At the r2SCAN+rVV10 + harmonic transition-state theory on rescaled r2SCAN geometries and vibrations level, F migration by the interstitial mechanism in VSi2 (space group P6222) (in the fastest direction, along [001], under 1 bar each of HF and H2, as if the solution stayed dilute and no compound formed) (remark: not checked against measurements; reaching this path from the most stable site may cost more) shows a base-10 logarithm of the permeability in atoms per meter per second at 100 °C of -45.1, a base-10 logarithm of the permeability in atoms per meter per second at 400 °C of -17.1 and a base-10 logarithm of the permeability in atoms per meter per second at 800 °C of -4.0. According to r2SCAN + harmonic transition-state theory, Br_i diffusion in tungsten carbide (space group P-6m2) (Br on the C site with that C atom displaced, fastest direction, in the (001) plane, 1 bar Br2, dilute limit, no compound formation) (remark: not checked against measurements; the small cell strains the interstitial, raising its energy; the small cell strains the saddle, raising its energy; one saddle of the network is mostly a move of host atoms, with an assumed prefactor; a lower path may have been missed) has a base-10 logarithm of the permeability in atoms per meter per second at 100 °C of -216.6, a base-10 logarithm of the permeability in atoms per meter per second at 400 °C of -112.4 and a base-10 logarithm of the permeability in atoms per meter per second at 800 °C of -64.0. At the r2SCAN+rVV10 + harmonic transition-state theory on rescaled r2SCAN geometries and vibrations level, Ar migration by the interstitial mechanism in HfN (space group Fm-3m) (at rest Ar takes a site of N and pushes that atom out, under 1 bar of Ar, as if the solution stayed dilute and no compound formed) (remark: not checked against measurements; the small cell strains the interstitial, raising its energy; the small cell strains the saddle, raising its energy; one saddle of the network is mostly a move of host atoms, with an assumed prefactor) shows a base-10 logarithm of the permeability in atoms per meter per second at 100 °C of -199.8, a base-10 logarithm of the permeability in atoms per meter per second at 400 °C of -103.9 and a base-10 logarithm of the permeability in atoms per meter per second at 800 °C of -59.3. At the RPBE + harmonic transition-state theory on rescaled r2SCAN geometries and vibrations level, C_i diffusion in zirconium diboride (space group P6/mmm) (kick-out of B by C, fastest direction within the (001) plane, 1 bar each of CH4 and H2, dilute limit, no compound formation) (remark: not checked against measurements) shows a base-10 logarithm of the permeability in atoms per meter per second at 100 °C of -61.8, a base-10 logarithm of the permeability in atoms per meter per second at 400 °C of -21.8 and a base-10 logarithm of the permeability in atoms per meter per second at 800 °C of -3.0. According to PBEsol + harmonic transition-state theory on rescaled r2SCAN geometries and vibrations, P_i diffusion in dinickel silicide (space group Pnma) (P on the Si site with that atom kicked out in the ground state, along the fastest diffusion direction, [010], PH3 and H2 at 1 bar each, assuming a dilute solution and no compound formation) (remark: not checked against measurements; the lowest interstitial has a host atom off its site, which may take a high barrier to reach; in the undisturbed crystal it would dissolve less, bind to vacancies more strongly and perhaps move faster; the small cell strains the saddle, raising its energy; reaching this path from the most stable site may cost more) has a base-10 logarithm of the permeability in atoms per meter per second at 100 °C of -29.5, a base-10 logarithm of the permeability in atoms per meter per second at 400 °C of -6.1 and a base-10 logarithm of the permeability in atoms per meter per second at 800 °C of 4.9. According to RPBE + harmonic transition-state theory on rescaled r2SCAN geometries and vibrations, H_i diffusion in Nb4N3 (space group I4/mmm) (tunnelling ignored, direction of most rapid transport, along the (001) planes, exposed to 1 bar of H2 gas, dilute limit assumed, formation of compounds disregarded) (remark: not checked against measurements; a lower path may have been missed) has a base-10 logarithm of the permeability in atoms per meter per second at 800 °C of 6.4. At the r2SCAN+rVV10 + harmonic transition-state theory on rescaled r2SCAN geometries and vibrations level, O_i diffusion in zirconium nitride (space group Fm-3m) (O2 atmosphere at 1 bar, treated as a dilute solid solution with no compound precipitation) (remark: not checked against measurements; beyond the dilute limit, so only a formal value) shows a base-10 logarithm of the permeability in atoms per meter per second at 100 °C of -2.7, a base-10 logarithm of the permeability in atoms per meter per second at 400 °C of 6.6 and a base-10 logarithm of the permeability in atoms per meter per second at 800 °C of 10.9. At the r2SCAN+rVV10 + harmonic transition-state theory on rescaled r2SCAN geometries and vibrations level, I_i diffusion in TiAlN2 (space group I41/amd) (I replacing N at rest, the N atom expelled, fastest in-plane direction of (001), 1 bar HI + 1 bar H2, ideal dilute solution, no compound phase) (remark: not checked against measurements; the small cell strains the interstitial, raising its energy; the small cell strains the saddle, raising its energy; one saddle of the network is mostly a move of host atoms, with an assumed prefactor; a lower path may have been missed; reaching this path from the most stable site may cost more) shows a base-10 logarithm of the permeability in atoms per meter per second at 100 °C of -235.5, a base-10 logarithm of the permeability in atoms per meter per second at 400 °C of -123.4 and a base-10 logarithm of the permeability in atoms per meter per second at 800 °C of -71.3. According to r2SCAN+rVV10 + harmonic transition-state theory on rescaled r2SCAN geometries and vibrations, Cl migration by the interstitial mechanism in TiB2 (space group P6/mmm) (in the fastest direction, within the (001) plane, under 1 bar each of HCl and H2, as if the solution stayed dilute and no compound formed) (remark: not checked against measurements; one hop wasn't confirmed by a DFT saddle, so a barrier may be higher) has a base-10 logarithm of the permeability in atoms per meter per second at 100 °C of -172.4, a base-10 logarithm of the permeability in atoms per meter per second at 400 °C of -88.0 and a base-10 logarithm of the permeability in atoms per meter per second at 800 °C of -48.8. According to RPBE + harmonic transition-state theory on rescaled r2SCAN geometries and vibrations, He migration by the interstitial mechanism in Al (space group Fm-3m) (under 1 bar of He, as if the solution stayed dilute and no compound formed) (remark: not checked against measurements; rough, as the barrier is comparable to kT) has a base-10 logarithm of the permeability in atoms per meter per second at 100 °C of -34.0, a base-10 logarithm of the permeability in atoms per meter per second at 400 °C of -11.3 and a base-10 logarithm of the permeability in atoms per meter per second at 800 °C of -0.8. At the r2SCAN+rVV10 + harmonic transition-state theory on rescaled r2SCAN geometries and vibrations level, Br_i diffusion in scandium trialuminide (space group Pm-3m) (ground state Br on an Al site with the Al atom pushed out, 1 bar Br2, dilute limit, no compound formation) (remark: not checked against measurements; the small cell strains the saddle, raising its energy) shows a base-10 logarithm of the permeability in atoms per meter per second at 100 °C of -58.7, a base-10 logarithm of the permeability in atoms per meter per second at 400 °C of -24.8 and a base-10 logarithm of the permeability in atoms per meter per second at 800 °C of -9.0. At the PBEsol + harmonic transition-state theory on rescaled r2SCAN geometries and vibrations level, S_i diffusion in tungsten mononitride (space group Pm-3m) (ground state S on a N site with the N atom pushed out, 1 bar S2, dilute limit, no compound formation) (remark: not checked against measurements; the lowest interstitial has a host atom off its site, which may take a high barrier to reach; in the undisturbed crystal it would dissolve less, bind to vacancies more strongly and perhaps move faster; one saddle of the network is mostly a move of host atoms, with an assumed prefactor; a lower path may have been missed) shows a base-10 logarithm of the permeability in atoms per meter per second at 100 °C of -67.0, a base-10 logarithm of the permeability in atoms per meter per second at 400 °C of -29.5 and a base-10 logarithm of the permeability in atoms per meter per second at 800 °C of -12.1. At the PBEsol + harmonic transition-state theory on rescaled r2SCAN geometries and vibrations level, He_i diffusion in iridium oxide (space group P42/mnm) (maximum over directions, along [001], 1 bar of helium, treated as a dilute solid solution with no compound phases) (remark: not checked against measurements; rough, as the barrier is comparable to kT) shows a base-10 logarithm of the permeability in atoms per meter per second at 100 °C of -13.0, a base-10 logarithm of the permeability in atoms per meter per second at 400 °C of -0.2 and a base-10 logarithm of the permeability in atoms per meter per second at 800 °C of 5.8. At the r2SCAN + harmonic transition-state theory level, B migration by the interstitial mechanism in Zr (space group P63/mmc) (in the fastest direction, within the (001) plane, under 1 bar each of B2H6 and H2, as if the solution stayed dilute and no compound formed) (remark: this method missed its lab check on diffusivities; beyond the dilute limit, so only a formal value) shows a base-10 logarithm of the permeability in atoms per meter per second at 100 °C of 17.1, a base-10 logarithm of the permeability in atoms per meter per second at 400 °C of 22.1 and a base-10 logarithm of the permeability in atoms per meter per second at 800 °C of 24.5. According to PBEsol + harmonic transition-state theory on rescaled r2SCAN geometries and vibrations, O_i diffusion in molybdenum phosphide (space group P-6m2) (highest-D direction, near-isotropic, exposed to O2 at 1 bar, Henrian behavior and no compound precipitation assumed) (remark: not checked against measurements) has a base-10 logarithm of the permeability in atoms per meter per second at 100 °C of -16.6, a base-10 logarithm of the permeability in atoms per meter per second at 400 °C of -1.1 and a base-10 logarithm of the permeability in atoms per meter per second at 800 °C of 6.2. At the r2SCAN + harmonic transition-state theory level, He_i diffusion in nickel monoaluminide (space group Pm-3m) (p(He) = 1 bar, dilute-solution approximation, compound formation neglected) (remark: not checked against measurements; rough, as the barrier is comparable to kT) shows a base-10 logarithm of the permeability in atoms per meter per second at 100 °C of -52.0, a base-10 logarithm of the permeability in atoms per meter per second at 400 °C of -21.4 and a base-10 logarithm of the permeability in atoms per meter per second at 800 °C of -7.2.